{"formula": "GeSn2Te3", "sg": "Immm, #71", "xc": "r2SCAN+rVV10", "n(Te 5s) per atom summed over filled states": 1.8, "DOS-weighted average of E − E_F over occupied Te 5s states [eV]": -11.81, "n(Te 5p) per atom summed over filled states": 4.2, "DOS-weighted average of E − E_F over occupied Te 5p states [eV]": -3.36}
{"formula": "La4YIn5", "sg": "P4/mmm", "xc": "r²SCAN", "n(In 5s) per atom summed over filled states": 1.2, "DOS-weighted average of E − E_F over occupied In 5s states [eV]": -5.45, "n(In 5p) per atom summed over filled states": 2.0, "DOS-weighted average of E − E_F over occupied In 5p states [eV]": -1.60}
{"formula": "AlLa3S7V", "sg": "P63, #173", "xc": "r²SCAN", "n(S 3p) per atom summed over filled states": 4.7, "VBM-referenced center of mass of the occupied S 3p partial DOS [eV]": -3.15}
{"formula": "AlBi2CrO6", "sg": "R3, #146", "xc": "r2SCAN+U", "n(Cr 3d) per atom summed over filled states": 4.1, "VBM-referenced center of mass of the occupied Cr 3d partial DOS [eV]": -2.30, "n(O 2p) per atom summed over filled states": 5.1, "VBM-referenced center of mass of the occupied O 2p partial DOS [eV]": -3.29}
{"formula": "In7Pd2Sc", "sg": "I4/mmm, #139", "xc": "r²SCAN", "n(Sc 3d) per atom summed over filled states": 2.0, "DOS-weighted average of E − E_F over occupied Sc 3d states [eV]": -1.75, "n(Pd 4d) per atom summed over filled states": 9.3, "DOS-weighted average of E − E_F over occupied Pd 4d states [eV]": -3.57, "n(In 5s) per atom summed over filled states": 1.1, "DOS-weighted average of E − E_F over occupied In 5s states [eV]": -5.82}
{"formula": "O6PbPtSr2", "sg": "P21/c, #14", "xc": "r²SCAN", "n(Pb 6s) per atom summed over filled states": 1.0, "VBM-referenced center of mass of the occupied Pb 6s partial DOS [eV]": -7.90, "n(Pb 6p) per atom summed over filled states": 0.9, "VBM-referenced center of mass of the occupied Pb 6p partial DOS [eV]": -4.51, "n(Pt 5d) per atom summed over filled states": 7.6, "VBM-referenced center of mass of the occupied Pt 5d partial DOS [eV]": -3.69}
{"formula": "Mo7V5", "sg": "C2/m, #12", "xc": "r²SCAN", "n(V 3d) per atom summed over filled states": 3.9, "DOS-weighted average of E − E_F over occupied V 3d states [eV]": -1.59, "n(Mo 4d) per atom summed over filled states": 5.3, "DOS-weighted average of E − E_F over occupied Mo 4d states [eV]": -2.44}
{"formula": "Mg2PSe", "sg": "R3m, #160", "xc": "r²SCAN", "n(P 3p) per atom summed over filled states": 4.6, "VBM-referenced center of mass of the occupied P 3p partial DOS [eV]": -3.38, "n(Se 4p) per atom summed over filled states": 5.4, "VBM-referenced center of mass of the occupied Se 4p partial DOS [eV]": -3.27}
{"formula": "LaMo2O7F", "sg": "P2/c", "xc": "r²SCAN", "n(La 5d) per atom summed over filled states": 0.9, "VBM-referenced center of mass of the occupied La 5d partial DOS [eV]": -2.81, "n(La 4f) per atom summed over filled states": 0.2, "VBM-referenced center of mass of the occupied La 4f partial DOS [eV]": -1.97, "n(Mo 4d) per atom summed over filled states": 3.4, "VBM-referenced center of mass of the occupied Mo 4d partial DOS [eV]": -3.55}
{"formula": "Cl6CuLi3", "sg": "Cmc21, #36", "xc": "r²SCAN", "n(Cu 3d) per atom summed over filled states": 9.2, "VBM-referenced center of mass of the occupied Cu 3d partial DOS [eV]": -3.30, "n(Cl 3p) per atom summed over filled states": 5.6, "VBM-referenced center of mass of the occupied Cl 3p partial DOS [eV]": -1.80}
{"formula": "Na4MgU3N8", "sg": "R-3m", "xc": "r²SCAN", "n(U 6d) per atom summed over filled states": 2.1, "VBM-referenced center of mass of the occupied U 6d partial DOS [eV]": -2.78, "n(U 5f) per atom summed over filled states": 2.6, "VBM-referenced center of mass of the occupied U 5f partial DOS [eV]": -1.30, "n(N 2p) per atom summed over filled states": 3.9, "VBM-referenced center of mass of the occupied N 2p partial DOS [eV]": -1.78}
{"formula": "C5H5NO3SZn", "sg": "P21/c, #14", "xc": "r2SCAN+rVV10", "n(C 2p) per atom summed over filled states": 2.9, "VBM-referenced center of mass of the occupied C 2p partial DOS [eV]": -5.30, "n(O 2p) per atom summed over filled states": 5.0, "VBM-referenced center of mass of the occupied O 2p partial DOS [eV]": -3.56, "n(S 3p) per atom summed over filled states": 2.1, "VBM-referenced center of mass of the occupied S 3p partial DOS [eV]": -5.16}
{"formula": "NpO8Pb2Te", "sg": "P21/c, #14", "xc": "r²SCAN", "n(O 2p) per atom summed over filled states": 4.7, "VBM-referenced center of mass of the occupied O 2p partial DOS [eV]": -2.74}
{"formula": "RbSe3Si", "sg": "P-1, #2", "xc": "r2SCAN+rVV10", "n(Rb 4p) per atom summed over filled states": 6.0, "VBM-referenced center of mass of the occupied Rb 4p partial DOS [eV]": -10.42, "n(Si 3p) per atom summed over filled states": 2.3, "n(Se 4p) per atom summed over filled states": 4.5, "VBM-referenced center of mass of the occupied Se 4p partial DOS [eV]": -2.18}
{"formula": "Ge3La4Pd", "sg": "Pmm2, #25", "xc": "r²SCAN", "n(Ge 4s) per atom summed over filled states": 1.4, "DOS-weighted average of E − E_F over occupied Ge 4s states [eV]": -8.19, "n(Ge 4p) per atom summed over filled states": 2.8, "DOS-weighted average of E − E_F over occupied Ge 4p states [eV]": -2.16}
{"formula": "BaBiCl6Cs", "sg": "P-31c, #163", "xc": "r2SCAN+rVV10", "n(Cs 5p) per atom summed over filled states": 6.0, "VBM-referenced center of mass of the occupied Cs 5p partial DOS [eV]": -6.08, "n(Ba 5p) per atom summed over filled states": 6.0, "VBM-referenced center of mass of the occupied Ba 5p partial DOS [eV]": -10.80, "n(Bi 6s) per atom summed over filled states": 2.0, "VBM-referenced center of mass of the occupied Bi 6s partial DOS [eV]": -8.53}